PBEsol ΔSCF on HSE06 geometries run on SiO2-covered Si(001), Si atom (bonded to 1 F at 1.59 Å, 1 O at 1.64 Å and 2 Si at 2.33 to 2.37 Å; bonded to the added F; 0.8 Å into the Si from the interface) at a regular Si-Si bond with added 2 F (charge 0; 1.1 Å into the amorphous SiO2 from the interface) in a stack (remark: atoms' shifts narrowly missed their lab check; one small model of the interface; atoms move off their sites; the frozen core made Si's shifts 12% too large in test molecules) finished: defect-induced shift in the Si 2p binding energy of the same atom = 0.89 eV, Si 2p core-level shift in the initial-state approximation, with respect to the same atom in the absence of the defect = 0.61 eV, final-state term of ΔE_B(Si 2p) relative to the same atom in the defect-free model = 0.28 eV
HSE06 ΔSCF run on o-Hf0.5Zr0.5O2(100)/a-SiO2 heterostructure, Si atom (bonded to 3 O at 1.63 Å and 1 Si at 2.39 Å; 1.4 Å from the defect's centre; 3.3 Å into the amorphous SiO2 from the interface) at an O vacancy (charge 0; 3.0 Å into the amorphous SiO2 from the interface) in a stack (remark: atoms' shifts narrowly missed their lab check; one small model of the interface; the alloy is an ordered stand-in; the frozen core made Si's shifts 12% too large in test molecules) finished: Si 2p CLS vs. mean BE inside defect-free a-SiO2 = -0.84 eV
HSE06 ΔSCF run on 4H-SiC(11-20)/SiO2 interface structure, Si atom (bonded to 2 O at 1.60 to 1.90 Å, 1 C at 1.90 Å and 1 Si at 2.44 Å; 1.6 Å from the defect's centre; 0.6 Å into the amorphous SiO2 from the interface) at an O vacancy with added H (charge +1; 0.7 Å into the amorphous SiO2 from the interface) in a stack (remark: atoms' shifts narrowly missed their lab check; one small model of the interface; the passivant doesn't stay bonded at the defect; the frozen core made Si's shifts 12% too large in test molecules; includes this model's interface dipole) finished: Si 2p XPS chemical shift from the mean binding energy in the defect-free 4H-SiC interior = 2.15 eV
HSE06 ΔSCF on r2SCAN geometries run on zincblende indium(III) phosphide (space group F-43m, cubic), phosphorus–silicon complex (PIn–SiIn), charge +1, atom: Si with 4 P at 2.20 to 2.31 Å, part of the defect (remark: such values missed their lab check; one k-point can split like atoms by about 0.3 eV; the frozen core may make Si's shifts 10 to 20% too large) finished: Si 2p XPS chemical shift vs. Si on the In site (q = +1) = -0.53 eV
PBEsol ΔSCF on r2SCAN geometries run on TiN(001)/amorphous SiO2/TiN(001) with an excess of 1.7 O atoms nm⁻², Si atom (bonded to 3 O at 1.62 to 1.68 Å and 1 Si at 2.46 Å; 1.4 Å from the defect's centre; 3.5 Å into the amorphous SiO2 from the electrode's outer plane) at an O vacancy (3.9 Å into the amorphous SiO2 from the electrode's outer plane) in a stack (remark: atoms' shifts narrowly missed their lab check; one small model of the interface; the shift's zero is unsure by a few tenths of an eV; the frozen core made Si's shifts 12% too large in test molecules) finished: Si 2p XPS chemical shift from the mean binding energy 3–5.5 Å from the metal electrode in defect-free amorphous SiO2 = -1.10 eV, Si 2p binding energy shift due to initial-state effects, taking as reference the mean line 3 to 5.5 Å from the metal in the defect-free amorphous SiO2 layer = -0.35 eV, final-state binding-energy shift ΔE_final of Si 2p w.r.t. the site average in pristine a-SiO2 at a distance of 3 to 5.5 Å from the metal = -0.75 eV
PBEsol ΔSCF on HSE06 geometries run on SiO2 on Si0.75Ge0.25(001) strained to Si, Si atom (bonded to 3 Si at 2.33 to 2.34 Å and 1 Ge at 2.39 Å; 2.9 Å from the defect's centre; 7.8 Å into the Si0.75Ge0.25 from the interface) at interstitial H (charge +1; 8.1 Å into the Si0.75Ge0.25 from the interface) in a stack (remark: atoms' shifts narrowly missed their lab check; one small model of the interface; the alloy is an ordered stand-in; the frozen core made Si's shifts 12% too large in test molecules) finished: defect-induced shift in the Si 2p binding energy of the same atom = 0.29 eV, Si 2p core-level shift in the initial-state approximation, with respect to the same atom in the absence of the defect = 0.30 eV, final-state term of ΔE_B(Si 2p) relative to the same atom in the defect-free model = -0.01 eV
r2SCAN ΔSCF on HSE06 geometries run on Si3N4-covered Si(001), Si atom (bonded to 4 N at 1.69 to 1.79 Å; 2.8 Å from the defect's centre; 3.1 Å into the amorphous Si3N4 from the interface) at interstitial H (charge +1; 4.2 Å into the amorphous Si3N4 from the interface) in a stack (remark: atoms' shifts narrowly missed their lab check; one small model of the interface; the frozen core made Si's shifts 12% too large in test molecules) finished: defect-induced shift in the Si 2p binding energy of the same atom = 0.37 eV
r2SCAN ΔSCF run on zinc-blende GaAs (space group F-43m), Cu on Ga's site next to Si on Ga's site, charge -1, atom: Si with 4 As at 2.37 to 2.41 Å, part of the defect (remark: such values missed their lab check; one k-point can split like atoms by about 0.3 eV; the frozen core may make Si's shifts 10 to 20% too large) finished: Si 2p XPS chemical shift vs. Si on the Ga site (q = +1) = -0.61 eV, Si 2p BE shift due to initial-state effects, relative to the Si-on-Ga defect at q = +1 = -0.59 eV, final-state component of the Si 2p CLS (vs. Si_Ga with q = +1) = -0.02 eV
HSE06 ΔSCF on r2SCAN geometries run on h-BN (space group P63/mmc), Al on B's site next to Si on B's site, at the measured lattice, charge -1, atom: Si with 3 N at 1.72 to 1.76 Å and 1 B at 2.13 Å, part of the defect (remark: such values missed their lab check; the frozen core may make Si's shifts 10 to 20% too large) finished: Si 2p XPS chemical shift vs. Si on the B site (q = +1) = -3.74 eV
r2SCAN ΔSCF on HSE06 geometries run on a-Al2O3 on a-SiO2, Si atom (bonded to 3 O at 1.63 to 1.65 Å and 1 Si at 2.50 Å; 1.2 Å from the defect's centre; 3.8 Å into the amorphous SiO2 from the interface) at an O vacancy (charge 0; 2.9 Å into the amorphous SiO2 from the interface) in a stack (remark: atoms' shifts narrowly missed their lab check; one small model of the interface; the frozen core made Si's shifts 12% too large in test molecules) finished: Si 2p CLS vs. mean BE inside defect-free a-SiO2 = -0.62 eV
HSE06 ΔSCF on r2SCAN geometries run on monoclinic zirconium oxide, aluminum–silicon complex (AlZr–SiZr), charge -1, atom: Si with 4 O at 1.65 to 1.67 Å, part of the defect (remark: such values missed their lab check; the frozen core may make Si's shifts 10 to 20% too large) finished: Si 2p XPS chemical shift vs. Si on the Zr site (q = 0) = -0.69 eV
PBEsol ΔSCF on HSE06 geometries run on m-phase HfO2(001) on an amorphous SiO2 layer, Si atom (bonded to 4 O at 1.56 to 1.79 Å; 3.5 Å from the defect's centre; 2.9 Å into the amorphous SiO2 from the interface) at an O vacancy (charge +2; 3.4 Å into the amorphous SiO2 from the interface) in a stack (remark: atoms' shifts narrowly missed their lab check; one small model of the interface; atoms move off their sites; the frozen core made Si's shifts 12% too large in test molecules) finished: Si 2p CLS vs. mean BE inside defect-free a-SiO2 = 1.23 eV, initial-state component of the Si 2p binding-energy shift, referenced to the average peak position inside the pristine a-SiO2 = 1.50 eV, final-state term in ΔE_B(Si 2p), taking the interior mean of the defect-free amorphous SiO2 as zero = -0.27 eV
HSE06 ΔSCF run on HfO2 on Si(110) with an interfacial SiO2 layer, Si atom (bonded to 3 O at 1.71 Å and 1 Hf at 3.13 Å; 1.3 Å from the defect's centre; 1.6 Å into the amorphous SiO2 from the Si/SiO2 interface at the channel's upper face) at an O vacancy (charge 0; 2.2 Å into the amorphous SiO2 from the SiO2/HfO2 interface nearest the channel's upper face) in a stack (remark: atoms' shifts narrowly missed their lab check; one small model of the interface; the frozen core made Si's shifts 12% too large in test molecules) finished: defect-induced shift in the Si 2p binding energy of the same atom = -1.20 eV
HSE06 ΔSCF run on Si4O5N2-covered Si(001), Si atom (bonded to 1 F at 1.62 Å, 1 O at 1.62 Å and 2 Si at 2.32 to 2.35 Å; bonded to the added F; 1.1 Å into the Si from the interface) at a regular Si-Si bond with added F (charge 0; spin moment 1 μB; 0.9 Å into the Si from the interface) in a stack (remark: atoms' shifts narrowly missed their lab check; one small model of the interface; the mean of any spin-split line; a bond of the stack has broken; the frozen core made Si's shifts 12% too large in test molecules) finished: defect-induced shift in the Si 2p binding energy of the same atom = 0.87 eV
HSE06 ΔSCF run on HfO2/SiO2 on strained Si0.75Ge0.25(001) lattice-matched in plane to Si, Si atom (bonded to 1 F at 1.60 Å, 1 O at 1.65 Å, 1 Si at 2.31 Å and 1 Ge at 2.33 Å; bonded to the added F; 0.7 Å into the Si0.75Ge0.25 from the Si0.75Ge0.25/SiO2 interface at the channel's upper face) at a Si dangling bond (backed by one Ge, one O and one Si) with added F (charge 0; 0.2 Å into the Si0.75Ge0.25 from the Si0.75Ge0.25/SiO2 interface at the channel's upper face) in a stack (remark: atoms' shifts narrowly missed their lab check; one small model of the interface; the alloy is an ordered stand-in; the frozen core made Si's shifts 12% too large in test molecules) finished: Si 2p XPS chemical shift relative to the average binding energy inside defect-free Si0.75Ge0.25 = 1.88 eV
PBEsol ΔSCF on HSE06 geometries run on amorphous SiO2 on amorphous InGaZnO4, Si atom (bonded to 5 O at 1.69 to 1.79 Å; bonded to the added O; 2.1 Å into the amorphous SiO2 from the interface) at interstitial O (charge -2; 1.6 Å into the amorphous SiO2 from the interface) in a stack (remark: atoms' shifts narrowly missed their lab check; one small model of the interface; includes a wider rearrangement of the stack; atoms move off their sites; the frozen core made Si's shifts 12% too large in test molecules) finished: defect-induced shift in the Si 2p binding energy of the same atom = -1.33 eV, Si 2p core-level shift in the initial-state approximation, with respect to the same atom in the absence of the defect = -1.06 eV, final-state term of ΔE_B(Si 2p) relative to the same atom in the defect-free model = -0.27 eV
r2SCAN ΔSCF on HSE06 geometries run on β-Ga2O3(-201) capped with amorphous SiO2, Si atom (bonded to 4 O at 1.60 to 1.74 Å; 2.9 Å from the defect's centre; 0.3 Å into the amorphous SiO2 from the interface) at an O vacancy (charge 0; 1.3 Å into the amorphous SiO2 from the interface) in a stack (remark: atoms' shifts narrowly missed their lab check; one small model of the interface; the frozen core made Si's shifts 12% too large in test molecules) finished: defect-induced shift in the Si 2p binding energy of the same atom = 0.16 eV
PBEsol ΔSCF on r2SCAN geometries run on 4H-SiC (space group P63mc), S on C's site next to interstitial O, 4H polytype, charge 0, on the C site with 4 Si at 1.89 Å, atom: Si with 1 O at 1.74 Å, 3 C at 1.88 to 1.94 Å and 1 S at 2.27 Å, 1.7 Å from the defect (remark: such values missed their lab check; the frozen core may make Si's shifts 10 to 20% too large) finished: Si 2p XPS chemical shift vs. the equivalent site in the defect-free crystal = 0.32 eV, Si 2p BE shift referenced to the mean over Si sites in the pristine host = 0.34 eV
HSE06 ΔSCF run on Si3N4 on the polar faces of Al0.25Ga0.75N, Si atom (bonded to 3 N at 1.76 to 1.83 Å and 1 Si at 2.58 Å; 1.3 Å from the defect's centre; 3.3 Å into the amorphous Si3N4 from the interface at the N face (000-1) of Al0.25Ga0.75N) at an N vacancy (charge +1; 4.0 Å into the amorphous Si3N4 from the interface at the N face (000-1) of Al0.25Ga0.75N) in a stack (remark: atoms' shifts narrowly missed their lab check; one small model of the interface; the frozen core made Si's shifts 12% too large in test molecules) finished: Si 2p CLS vs. mean BE inside defect-free a-Si3N4 = -0.42 eV